Calculated properties

WOCl4* + Si* → WOCl3* + SiCl* step on Si-terminated tetragonal WSi2(112) bearing a Si precoverage of 14.5 atoms per nm², 1.24 nm² cell | optB88-vdW//rev-vdW-DF2 (remark: this method puts whole depositions too far uphill; the surface itself rearranges; the layer rearranges into a lower form than its reference; the search may have missed a lower arrangement of the layer) | reaction energy for separately adsorbed reactants and products -1.04 eV
a-GaZnO (Ga:Zn = 1:1), O atom (bonded to 1 Ga and 3 Zn; 3.93 Å from the defect) at an O vacancy holding two H (charge +2; as one H on metal and a hydroxyl; the missing O was bonded to 2 Ga and 1 Zn; nearest metals Ga at 1.8 Å, Zn at 2.2 Å, Ga at 2.9 Å, Zn at 3.1 Å and Ga at 3.2 Å) | LAK on r2SCAN geometries (remark: such values missed their lab check; a learned potential made the glass; the sign means little, as η is near 1) | C_Q (e²qQ/h) of ¹⁷O 2.63 MHz
(101)-oriented alpha-cristobalite SiO2 with 4.9 Q3 Si-OH surface sites per nm², band of the O-H stretch of weakly hydrogen-bonded OH bonded to Si (the lower in wavenumber of 2 such; one mode per cell) at the reacting site before the step O-HfCl3* + glycol → O-HfCl2(OCH2CH2OH)* + HCl (earlier: HfCl4 binds at O-H and loses Cl as HCl), 1.6 nm² cell | PBEsol (remark: such values missed their lab check in r2SCAN+rVV10) | harmonic normal-mode frequency 3496 cm⁻¹
monoclinic HfO2(-111) hydroxylated with 2.3 nm⁻² terminal and 2.3 nm⁻² bridging OH, then with 3.1 nm⁻² of the OH exchanged for Cl, one impact of a neutral 25 eV Ar atom, incident along the normal, aimed at a point 0.1 Å from the highest Hf atom, on a line that passes 1.87 Å from O at the top and 0.10 Å from Hf 1.0 Å below the top, slab at 0 K, depths below the host's highest atom, negative above it | r2SCAN molecular dynamics (remark: one trajectory, not a mean) | projectile depth d(t = 1.2 fs) -3.67 Å | projectile depth d(t = 7.1 fs) -3.02 Å | projectile depth d(t = 13 fs) -2.37 Å | projectile depth d(t = 18.9 fs) -1.73 Å | projectile depth d(t = 25 fs) -1.10 Å | projectile depth d(t = 32.8 fs) -0.55 Å
MoSi2 [I4/mmm], (001) cleavage with Ir replacing Mo atoms at the fracture plane, C11b structure, 2.44 Ir per nm² or 1 per 4 primitive cells of the plane, neutral cell, cut between atomic planes 1.33 Å apart, with Si outermost on both sides | r2SCAN | rigid-body separation energy E_sep at a crack opening of 2.2 Å 4.198 J/m^2 | decohesion energy for complete rigid separation 4.530 J/m^2
Pd2Si [P-62m], unsupported Ø 1.24 nm nanowire with [0001] axial orientation, made, 30 atoms per repeat, as Pd20Si10, 300 K, current along the wire | r2SCAN (remark: not checked against measurements) | ballistic Landauer conductance at μ − EF = -0.2 eV 7.89 G₀ | ballistic Landauer conductance at μ − EF = -0.1 eV 6.78 G₀ | ballistic Landauer conductance at μ − EF = +0.1 eV 4.22 G₀ | ballistic Landauer conductance at μ − EF = +0.2 eV 5.29 G₀
In3AlAs4 [P-43m], Se on As's site, an ordered alloy | r2SCAN+rVV10 | selenium Bader net charge at a total defect charge of +1 -1.06 e
sapphire (Al2O3), C atom occupying an O lattice site adjacent to an interstitial Cu atom (C(O)–Cu(i)), charge 0, spin 1/2, about C1 symmetry, nucleus: Al with 5 O at 1.84 to 2.12 Å, 1 C at 1.93 Å and 1 Cu at 2.21 Å, 2.21 Å from the atom with the most spin | HSE06 (remark: the isotropic part lacks core polarization) | isotropic hyperfine parameter a for ²⁷Al 19.6 MHz | axial part b of the aluminum-27 hyperfine interaction (A∥ = A_iso + 2b) 3.54 MHz
the reaction Ti(CH3)Cl2* → Ti(CH3)Cl* + Cl* on Si/Ti-terminated C54-TiSi2(131) (axes a < b < c) | harmonic transition-state theory on r2SCAN+rVV10//rev-vdW-DF2 (remark: the same calculation in rev-vdW-DF2 missed its lab check on barriers) | log10(kf/s⁻¹) at 200 °C 2.9 | log10(kf/s⁻¹) at 300 °C 4.6 | log10(kf/s⁻¹) at 400 °C 5.7 | log10 of the reverse rate constant in s⁻¹ at 300 °C, per site at unit coverages 4.1
cubic Y2O3 [Ia-3], N on O's site next to Si on Y's site, in its lowest form at each charge | HSE06 (remark: not checked against measurements) | formation energy relative to the unstrained crystal at -1.5% hydrostatic volume strain, defect charge 0 -180 meV | formation energy relative to the unstrained crystal at +1.5% hydrostatic volume strain, defect charge 0 166 meV | ΔEf at -2% biaxial strain in the (001) plane, lowest-energy defect orientation, q = 0 -319 meV | ΔEf at +2% biaxial strain in the (001) plane, lowest-energy defect orientation, q = 0 117 meV | strain-induced shift in formation energy for the lowest-energy defect orientation, uniaxial stress along [110], -1% strain, q = 0 -66 meV | strain-induced shift in formation energy for the lowest-energy defect orientation, uniaxial stress along [110], +1% strain, q = 0 7 meV
rhombohedral YOF [R-3m], Ca atom occupying an Y lattice site (CaY) | r2SCAN | Ca–F nearest-neighbour bond length for charge +2 2.22 Å | magnitude of the Ca displacement from its lattice site for defect charge +2 0.44 Å | Ca–F nearest-neighbour bond length for charge 0 2.30 Å | magnitude of the Ca displacement from its lattice site for defect charge 0 0.21 Å
amorphous Ta2O5 with a surface OH concentration of 4.7 × 10¹⁴ cm⁻², etch step *Ta + *OH + HBr(g) → *Ta-Br + H2O(g) (HBr turning OH into H2O), at a site with one Ta that starts bonded to O at 1.86, O at 1.90, O at 1.93, O at 1.97, O at 2.16 and O at 2.17 Å, 1.27 nm² cell | RPBE//r2SCAN+rVV10 (remark: not checked against measurements; a barrierless path may exist; a higher saddle may lie on the way; one patch of a glass that a learned potential made; the saddle covers only a later part of the step; the saddle covers only part of the step; the surface is metastable, as it has a lower form) | activation energy of the reverse reaction starting from the adsorbed products 0.06 eV
clean β-Ga2O3(010) surface, adsorbed product of the step TiCl4 → TiCl3* + Cl*, coverage 0.73 per nm² | r2SCAN on r2SCAN+rVV10 geometries (remark: the surface is metastable, as it has a lower form; the product may have lower forms) | vacuum level with the adsorbate relative to that of the adsorbate-free surface 0.03 eV
C [Fd-3m], Gd substitutional (GdC), neutral, 1 unpaired electron | r2SCAN + T-matrix and Boltzmann transport (remark: this method missed its lab check; leaves out scattering by the defect's spin or reorientation; the force constants are rough; its structure depends on the supercell's size) | defect concentration nd that lowers κL by 10% at room temperature 6e+17 per cm³ | defect concentration nd that lowers κL by 50% at room temperature 1.1e+19 per cm³
the aqueous cleavage of the Si-N bond of Si(NH2)F2-NHSiH3 (a cluster model of silicon nitride) by two HF, 3 further explicit waters, etchant at 1 mol/L, its parts already together, an alternative to the lowest path found, associative path | ωB97M-V/SMD//B3LYP-D4 (remark: this method missed its lab check; rough, as a constrained structure stands in for a saddle; ωB97M-V's Si-N barriers are far below those from measured etch rates) | maximum Gibbs energy rise from the reactants or any minimum to a later transition state at 25 °C 57.9 kJ/mol
Cl interstitial in low-density amorphous InGaZnO4 (4.75 g/cm³), mean over sites | DD-PBE0 (remark: a learned potential made the glass; not checked against measurements; a lower hop is often missed; one hop doesn't show how mobile it is) | minimum hopping barrier Eb of Cl in charge state -1 0.84 eV
gaseous AlH3(NMe3), name: trihydrido(trimethylamine)aluminium | G0W0@ωB97X-D3(BJ)//ωB97X-D3(BJ) (remark: not checked against measurements) | IE of occupied level 2, numbered from the top with degenerate levels merged 11.2 eV | IE of occupied level 3, numbered from the top with degenerate levels merged 13.5 eV | IE of occupied level 4, numbered from the top with degenerate levels merged 14.0 eV | IE of occupied level 5, numbered from the top with degenerate levels merged 14.3 eV | IE of occupied level 6, numbered from the top with degenerate levels merged 15.2 eV | IE of occupied level 7, numbered from the top with degenerate levels merged 17.1 eV
excess oxygen atom in a-W39Si23N38, mean over cells, no tunneling | r2SCAN + harmonic transition-state theory (remark: not checked against measurements; a most stable site has a host atom moved to another place, and a lower one may have been missed; a site's energy may be too low, if the glass itself settled; a cell of the glass isn't fully settled; the settled glass's own saddles weren't calculated, which makes the barrier unsure; a lower path may have been missed; for H in metallic glasses such barriers are mostly above the measured ones; a learned potential made the glass; may be off by several orders of magnitude) | decimal logarithm of diffusivity D in m²·s⁻¹ at T = 25 °C -63.4 | decimal logarithm of diffusivity D in m²·s⁻¹ at T = 100 °C -52.0 | decimal logarithm of diffusivity D in m²·s⁻¹ at T = 400 °C -31.7
Si(111), with one OH on each top Si atom, band of the Si-O stretch of OH bonded to Si (4 modes per cell) at the reacting site after the step O-H* + MoO2Cl2 → O-MoO2Cl* + HCl, 1.2 nm² cell | r2SCAN+rVV10 (remark: an idealized termination; the product may have lower forms) | harmonic vibrational frequency (intensity-weighted average) 819 cm⁻¹ | harmonic frequency with H replaced by D 830 cm⁻¹
excess oxygen atom in a-Ta50Si20N30, in one cell, at the most stable site, with nearby atoms Ta 2.09, Ta 2.11, Ta 2.15, Ta 2.20 Å away, without zero-point energy | r2SCAN (remark: not checked against measurements; the glass itself settled at a site, which makes this unsure; a site's energy may be too low, if the glass itself settled; a most stable site has a host atom moved to another place, and a lower one may have been missed; a learned potential made the glass) | solution energy per atom at the energetically most favourable site, relative to spin-triplet O2(g) -3.86 eV
an extra S atom in amorphous Ti35Si22N43, mean over cells, most stable site half filled in equilibrium with ideal triplet S2 gas | PBEsol on rescaled r2SCAN geometries (remark: not checked against measurements; a site's energy may be too low, if the glass itself settled; a most stable site has a host atom moved to another place, and a lower one may have been missed; the glass itself settled at a site, which makes this unsure; a learned potential made the glass) | log₁₀ P (gas pressure P in bar) at 25 °C -71.2 | log₁₀ P (gas pressure P in bar) at 100 °C -54.9 | log₁₀ P (gas pressure P in bar) at 400 °C -26.2
Al2Au [Fm-3m], vacancy-mediated migration of Sn, on Al's site, paired with a vacancy of Al | PBEsol on r2SCAN geometries (remark: not checked against measurements) | impurity–vacancy binding energy (positive if attractive) 0.35 eV
pristine (110) surface of rutile SnO2, ordered monolayer of the phosphonic acid C12H27O3P (R-PO(OH)2 → RPO3H* + H*, R = dodecyl, H* on a surface anion), 3.11 molecules per nm², 2 per cell | rev-vdW-DF2 (remark: not checked against measurements; sensitive to the slab's thickness; a proton has passed between the heads, so the equation gives their average form) | SAM formation energy per molecule vs the unfunctionalized surface and gas-phase precursor (negative if exothermic) -4.17 eV | ΔE_rxn per unit area (vs uncoated surface + gas, negative if exothermic) -12.9 eV/nm²
F-43m 3C-SiC with Mn impurities filling 3.12% of the C sites (N_Mn = 1.5×10²¹ cm⁻³), periodic array of neutral dopants, at the undoped r2SCAN lattice, site symmetry m, no spin-orbit coupling | HSE06 on r2SCAN geometries (remark: not checked against measurements; another form is close in energy, and other methods may prefer it) | theoretical mean energy of the third-lowest minority-spin impurity band in the gap (above the valence band edge) 1.37 eV | theoretical bottom of the third-lowest minority-spin impurity band in the gap (above the valence band edge) 1.21 eV | theoretical top of the third-lowest minority-spin impurity band in the gap (above the valence band edge) 1.43 eV | filling of the third-lowest minority-spin impurity band in the gap 100 % | share on Mn of the third-lowest minority-spin impurity band in the gap 60 % | share on Mn's neighbors of the third-lowest minority-spin impurity band in the gap 14 %
gaseous Si(SiMe3)Cl2, name: dichloro(trimethylsilyl)silicon | G0W0@ωB97X-D3(BJ)//ωB97X-D3(BJ) (remark: not checked against measurements) | IE of occupied level 7, numbered from the top with degenerate levels merged 12.0 eV | IE of occupied level 8, numbered from the top with degenerate levels merged 12.4 eV | IE of occupied level 9, numbered from the top with degenerate levels merged 12.8 eV | IE of occupied level 10, numbered from the top with degenerate levels merged 13.8 eV | IE of occupied level 11, numbered from the top with degenerate levels merged 13.9 eV | IE of occupied level 12, numbered from the top with degenerate levels merged 14.3 eV
ordered Hf0.5Zr0.5O2 [Pc], Ag atom occupying a Hf lattice site (AgHf), net spin 1 μB at charge -2 and 0 μB at charge -3 | DD-r2SCAN + one-dimensional multiphonon theory with HSE06 coupling (remark: the host also self-traps holes; from an extrapolated curve; other routes probably dominate; depends on where the coupling is taken; such values missed their lab check badly, and real capture can be far faster) | σp(T = 300 K) for direct multiphonon capture of a hole at a defect of charge -3 7e-24 cm²
freestanding (001)-oriented monoclinic ZrO2 (P21/c) thin film with a thickness of 6 cation layers, 2×1 cell, bare, doped with 1 La for Zr and 1 interstitial H per 54 Å² cell, dopants in the outermost cation layer | PBEsol on r2SCAN+rVV10 geometries (remark: not checked against measurements) | energy of solution of hexagonal La2O3 with uptake of H2O and formation of monoclinic ZrO2 -1.805 eV per La | doping-induced change in the vacuum level difference (dopant-side surface minus opposite surface) -0.98 eV
uncovered (111) face of iridium, Cl atom (bonded to Nb, and to Ir of the surface; one of 4 alike) of intact adsorbed NbCl5, coverage 0.98 per nm² | r2SCAN ΔSCF on r2SCAN+rVV10 geometries (remark: not checked against measurements) | ΔEB(Cl 2p3/2) + Φ(adsorbate-free surface), relative to the average over 5 Cl bonded to Nb in gaseous NbCl5 -2.17 eV | initial-state part of the Cl 2p3/2 shift (relative to Cl bonded to Nb in gaseous NbCl5, a mean over 5 such atoms, after adding the adsorbate-free surface's work function) 0.31 eV | final-state (screening) part of the Cl 2p3/2 shift (relative to Cl bonded to Nb in gaseous NbCl5, a mean over 5 such atoms, after adding the adsorbate-free surface's work function) -2.48 eV
cubic InP [F-43m], Mg atom occupying an In lattice site adjacent to a P-on-In antisite defect (MgIn–PIn), charge 0, spin 1/2, about C1 symmetry, nucleus: P with 3 In at 2.56 to 2.57 Å and 1 P at 2.64 Å, with the most spin | DD-PBE0 on HSE06 geometries | site spin magnetisation (Voronoi-cell integration) 0.338 electrons
β-Si3N4(0001) with 6.0 NH2 and 6.0 NH per nm², band of the less bonded N-H stretch of hydrogen-bonded NH2 bonded to Hf and Si (one mode per cell) at the reacting site after the step N-HfCl3* + NH3 → N-HfCl2(NH2)* + HCl (earlier: HfCl4 binds at N-H and loses Cl as HCl), 1.5 nm² cell | PBEsol (remark: not checked against measurements; the product may have lower forms) | absolute IR intensity A per cell (E-field perpendicular to the surface) 17 km/mol
amorphous-phase CaMgSi2O6, reaction Ca-O + NH3 → Ca-NH2 + H-O of one molecule with one Ca-O bond, at one 2.44 Å bond picked as typical, with the attacked Ca bonded to 5 O, and the leaving O to 1 Si, 1 Mg and 2 Ca at angles of 90°, 95° and 123° to the bond | r2SCAN+rVV10 (remark: this method missed its lab check on reaction energies; a learned potential made the glass; other bonds change too; the search is unsure in glasses with a metal) | product-state energy with the free molecule plus empty glass as the zero of energy (negative = more stable) 1.54 eV
the gas-phase ligand exchange Pt(CH3)3Cp + AlCl3 → Pt(CH3)3Cl + AlCpCl2 | ωB97X-D3(BJ) | singlet TS entropy with respect to the isolated reactants (step 1 of 2, 298 K, 1 bar) -194.7 J/(mol K) | zero-point energy contribution to the transition-state enthalpy relative to the separated reactants (singlet pathway, step 1 of 2) 3.9 kJ/mol